Simulation summary

Formula; Case; Functional; Remark; Eel(quartet) − Eel(doublet) [eV]
gaseous RhF2Cl⁻; doublet, anion of: chlorodifluororhodium; r2SCAN-D4//ωB97X-D3(BJ); a ground state's spin is unsure; 0.06
gaseous Ti(NEtMe)2⁻; doublet, anion of: bis(ethylmethylamido)titanium; r2SCAN-D4//ωB97X-D3(BJ); -; 0.15